bare Ti(0001), ordered monolayer of the amine C12H27N (R-NH2 → RNH2*, R = dodecyl), 4.49 molecules per nm², 1 per cell by BEEF-vdW on rev-vdW-DF2 geometries (remark: not checked against measurements; r2SCAN+rVV10's magnetism here may be an artefact) => bare-substrate work function 4.54 eV
bare Al(111), ordered monolayer of the carboxylic acid C7H6O2 (R-COOH → RCOO* + ½ H2, R = phenyl), 4.15 molecules per nm², 2 per cell by optB88-vdW on rev-vdW-DF2 geometries (remark: not checked against measurements; noisy by about 0.05 eV) => bare-substrate work function 4.21 eV
bare Ag(111) substrate, ordered monolayer of the thiol C12H23F3S (R-SH → RS* + ½ H2, R = 12,12,12-trifluorododecyl), packing density 3.47 molecules/nm², 1 per supercell by r2SCAN+rVV10 on rev-vdW-DF2 geometries (remark: not checked against measurements) => bare-substrate work function 4.56 eV
bare Nb(110) substrate, ordered monolayer of the carboxylic acid C11H5F17O2 (R-COOH → RCOO* + ½ H2, R = 1H,1H,2H,2H-perfluorodecyl), packing density 3.72 molecules/nm², 2 per supercell by r2SCAN+rVV10 on rev-vdW-DF2 geometries (remark: not checked against measurements) => bare-substrate work function 4.66 eV